cubic Pd(111) on top of trigonal BaSb2O6(10-11) was studied in r2SCAN+rVV10 with HSE06 band edges (remark: this method failed a lab check: a barrier's change between two metals on one substrate), where its electron Schottky barrier equals 1.65 eV and its hole Schottky barrier equals 3.22 eV.

Within r2SCAN with HSE06 band edges, the CaLu/amorphous HfO2 interface (remark: a learned potential made the glass; doubtful) is found to have a hole Schottky barrier of 4.659 eV.

orthorhombic RuB2(001) on top of tetragonal CdSnAs2(110) was studied in r2SCAN+rVV10 with HSE06 band edges (remark: this method failed a lab check: a barrier's change between two metals on one substrate), where its electron Schottky barrier equals -0.10 eV and its hole Schottky barrier equals 0.29 eV.

the TiAl(101)/LaOBr(001) (matlockite type) interface was studied in r2SCAN+rVV10, where its interfacial distance equals 2.58 Å.

Within r²SCAN, C_Ge or C_Si at the Ge/Si(110) interface (incorporated dose: 0.8x10^14 at/cm2) is found to have a dopant segregation energy (interface minus Si bulk) of -0.08 eV, a dopant segregation energy (interface minus Ge bulk) of -0.31 eV and a band offset shift (Ge − Si) of 0.00 eV.

Within r2SCAN+rVV10 with HSE06 band edges, orthorhombic RuB2(110) on top of orthorhombic Sb2S3(100) (remark: this method failed a lab check: a barrier's change between two metals on one substrate) is found to have an electron Schottky barrier of 0.61 eV and a hole Schottky barrier of 1.17 eV.

Within r²SCAN, YAs on ZnSe(001) is found to have a specific interface energy γ_i of -0.62 J m-2.

a monoclinic Ga2O3(100)/orthorhombic NdBO3(011) stack was studied in r2SCAN+rVV10, where its work per unit area to separate the interface into two free surfaces equals 0.96 J m-2, its d_min (film–substrate) equals 1.92 Å and its interface dipole (ID) equals 1.33 eV.

the interface of In0.6875Al0.3125As0.1875P0.8125 with In0.125Al0.875As0.8125P0.1875, coherently strained to (001)-oriented GaAs was studied in HSE06 + spin-orbit coupling, where its conduction band offset (In0.125Al0.875As0.8125P0.1875 relative to In0.6875Al0.3125As0.1875P0.8125) equals -0.045 eV, its valence band offset (In0.6875Al0.3125As0.1875P0.8125 relative to In0.125Al0.875As0.8125P0.1875) equals 0.066 eV, its computed band gap E_g of In0.6875Al0.3125As0.1875P0.8125 equals 1.905 eV and its computed band gap E_g of In0.125Al0.875As0.8125P0.1875 equals 1.926 eV.

the crystalline Pt3Nb/amorphous HfO2 interface, with 7 interfacial O atoms per nm² was studied in r2SCAN with HSE06 band edges (remark: a learned potential made the glass; doubtful), where its hole Schottky barrier equals 2.375 eV.

Within r²SCAN, TiZn3 on AlGaN2(0001) is found to have a specific interface energy γ_i of 0.02 J m-2.

rhombohedral GaBO3(10-11)/hexagonal Na3P(10-10) was studied in r2SCAN+rVV10 with HSE06 band edges, where its valence band offset (GaBO3 relative to Na3P) equals -4.47 eV and its conduction band offset (GaBO3 relative to Na3P) equals 0.68 eV.